Simulation summary

We ran DFT-r2SCAN on diamond (Fd-3m structure) in which gallium substitutes for 3.12% of the carbon atoms (5.5×10²¹ impurities per cubic centimeter) (periodic array of neutral dopants, at the undoped r2SCAN lattice) and found that its average linear lattice expansion if the cell were free to relax is 2.008 % and its ratio of linear lattice strain to dopant concentration, ε/N is 3.62 Å³.

When 4H-SiC:Be (P63mc, [Be] = 3.0×10²¹ cm⁻³, 6.25% of Si sites) (periodic array of neutral dopants, site beside 4 C (hexagonal), at the undoped r2SCAN lattice, site symmetry 3m) is calculated with DFT-r2SCAN (remark: not checked against measurements; another form is close in energy, and other methods may prefer it), the average linear lattice expansion if the cell were free to relax is -0.083 %, the stress-free strain along c is 0.219 %, the lattice strain ε⊥c for an unconstrained cell is -0.234 %, the ratio of linear lattice strain to dopant concentration, ε/N is -0.28 Å³ and the calculated band gap change due to dopant-induced lattice strain alone is -0.023 eV.

We ran DFT-r2SCAN on BN in the cubic F-43m structure with 6.25% of the N atoms replaced by Se (5.3×10²¹ cm⁻³) (periodic array of neutral dopants, at the undoped r2SCAN lattice) (remark: not checked against measurements) and found that its average linear lattice expansion if the cell were free to relax is 2.467 %, its ratio of linear lattice strain to dopant concentration, ε/N is 4.64 Å³ and its calculated band gap change due to dopant-induced lattice strain alone is -0.097 eV.

When diamond (Fd-3m structure) in which antimony substitutes for 3.12% of the carbon atoms (5.5×10²¹ impurities per cubic centimeter) (periodic array of neutral dopants, at the undoped r2SCAN lattice) is calculated with DFT-r2SCAN, the average linear lattice expansion if the cell were free to relax is 3.464 % and the ratio of linear lattice strain to dopant concentration, ε/N is 6.25 Å³.

When GaSb (F-43m) with Ge on 3.12% of the Sb sites (5.5×10²⁰ cm⁻³) (periodic array of neutral dopants, at the undoped r2SCAN+rVV10 lattice) is calculated with DFT-r2SCAN, the average linear lattice expansion if the cell were free to relax is -0.240 % and the ratio of linear lattice strain to dopant concentration, ε/N is -4.37 Å³.

When F-43m AlAs with [Sn_Al] = 1.4×10²¹ cm⁻³ (6.25% of Al sites) (periodic array of neutral dopants, at the undoped r2SCAN lattice) is calculated with DFT-r2SCAN (remark: not checked against measurements), the average linear lattice expansion if the cell were free to relax is 0.495 %, the ratio of linear lattice strain to dopant concentration, ε/N is 3.62 Å³ and the calculated band gap change due to dopant-induced lattice strain alone is 0.022 eV.